Calculated properties

crystal	space group	case	functional	remark	result
tetragonal NpOSe	P4/nmm	-	DFT (PBEsol)	-	formation energy -2.1 eV atom⁻¹
rhombohedral LaGaO3	R-3c	vanadium on the Ga site, 1 in 8	DFT (PBEsol)	-	substitution energy E_sub -0.8 eV
monoclinic ScRh6Ga5	C2/m	Ge on the Ga site (Ge_Ga) (site 3 of 3), 1 in 15	r2SCAN meta-GGA	-	DOS within ~0.4 eV of EF 0.407 states/eV per atom
orthorhombic Cr6Rh5Pt	Immm	(001) facet, 16.7 Å film	DFT (PBEsol)	doubtful	DOS within ~0.2 eV of EF 1.240 states/eV per atom; spin polarization ratio near the Fermi energy 5.53 %
orthorhombic Zn3In2Ge3N8	Cmm2	O on the N site (O_N) (next to 1 In and 3 Zn), 1 in 16	HSEsol	-	DOS within ~0.4 eV of EF 0.069 states/eV per atom
tetragonal YPdAuAg	I-4m2	(100) facet, 6.2 Å film	HSE06 hybrid DFT	-	E_vac − EF 3.7 eV
Ta2Nb3VC3	P3m1	neutral Nb-on-Ta antisite (site 2 of 2), 36-atom cell, from the pure elements	DFT-LDA	doubtful: it includes the strain energy of another functional's geometry	formation enthalpy 0.1 eV
orthorhombic Bi3SbSeTe5	Imm2	-	SevenNet-0 (machine-learned potential)	-	formation energy -0.1 eV atom⁻¹
rhombohedral In3Se4	R-3m	Ag on the In site (Ag_In) (3-fold site), 1 in 12	r2SCAN+D3(BJ)	-	DOS within ~0.4 eV of EF 0.160 states/eV per atom
tetragonal BeZnSi2As4	I-4	Ga on the Zn site (Ga_Zn), 1 in 4	DFT (PBEsol)	-	substitution energy E_sub 0.7 eV
trigonal HgZn2Se2Te	P3m1	(11-20) facet, 6.3 Å film	r2SCAN meta-GGA	-	ionization potential 5.7 eV
Zr3Ag5	-	(110) thin film, about 7 Å thick, with Mg for the outermost Ag	optB88-vdW	-	DOS within ~0.2 eV of EF 0.862 states/eV per atom
monoclinic ordered PbS0.4Te0.6	C2/m	Bi on the Te site (Bi_Te) (site 1 of 2), 1 in 9	rev-vdW-DF2	-	calculated maximum gap around the Fermi energy 0.423 eV; calculated energy separation between the highest filled and lowest empty states 0.000 eV
tetragonal LaPd2Al4Si	P4/nmm	Li on the Pd site (Li_Pd) (5-fold site), 1 in 8	HSE06 hybrid DFT	-	DOS within ~0.4 eV of EF 0.284 states/eV per atom
tetragonal Ca2Ir4ZnP3	P-4m2	-	HISS	-	DOS within ~0.4 eV of EF 0.293 states/eV per atom
rhombohedral ordered LaTe0.75S0.25	R-3m	(11-20) facet, 4.4 Å film	DFT (PBEsol)	doubtful	DOS within ~0.2 eV of EF 1.073 states/eV per atom
orthorhombic MgNb2S4	Pnnm	-	DFT (PBEsol)	-	K0 92 GPa
NbRhCu4	F-43m	Hf substituting for Nb, 1 in 4	DFT (PBEsol)	-	DOS within ~0.4 eV of EF 0.450 states/eV per atom
Y4SiSeS2	P2/m	neutral S vacancy (site 2 of 2), 32-atom cell	DFT (PBEsol)	-	DOS within ~0.4 eV of EF 0.349 states/eV per atom
monoclinic Ca2Pd2Bi	C2/c	-	MACE-MPA-0 (machine-learned potential)	-	atomic volume 24 Å^3/atom
hexagonal Te2Se	P6_3mc	two-dimensional crystal, 1 layer	r2SCAN+D3(BJ)	doubtful	electron affinity χ 4.9 eV
rhombohedral IrAlF6	R-3	-	DFT (PBEsol)	-	K0 47 GPa
MgSc2Au4In	-	(11-20) thin film, about 12 Å thick ({110} on the underlying cubic axes)	HSEsol	-	E_vac − EF 4.1 eV
orthorhombic BaCa2Au2	Cmc2_1	-	r2SCAN meta-GGA	-	lattice parameter a 4.390 Å; lattice parameter b 14.83 Å; lattice constant c 9.736 Å
Co2Cu5	Immm	-	DFT (PBEsol)	-	K0 183 GPa
rhombohedral Mo2V3Co	R-3m	-	r2SCAN meta-GGA	-	elastic constant C33 407.1 GPa; elastic constant C44 60.22 GPa; Voigt-Reuss-Hill Poisson ratio ν_VRH 0.355; longitudinal sound speed in the polycrystalline material 6.400 km s⁻¹; transverse elastic wave velocity in the polycrystal 3.036 km s⁻¹; θD^el 427.3 K
rock-salt InAs	Fm-3m	Hg substituting for In, 1 in 16	PET-OMAD-S (machine-learned potential)	-	substitution energy E_sub 0.6 eV
cubic AgAt	F-43m	neutral At monovacancy (V_At), 32-atom cell, At-rich	HSE06 hybrid DFT	doubtful: it includes the strain energy of another functional's geometry	formation enthalpy 3.2 eV
orthorhombic SrZn2Al5	Immm	(010) facet, 14.6 Å film	DFT (PBEsol)	-	DOS within ~0.2 eV of EF 0.358 states/eV per atom
tetragonal MnCo4Ga5	P4/mmm	(110) facet, 7.9 Å film	DFT-LDA	-	E_vac − EF 4.9 eV
hexagonal Hf3Ti3CuTe2	P-62m	-	vdW-DF2	-	calculated bandgap energy 0.0 eV
MoPt2-type WPt2	-	(010) facet, 5.9 Å film	DFT (PBEsol)	-	E_vac − EF 5.1 eV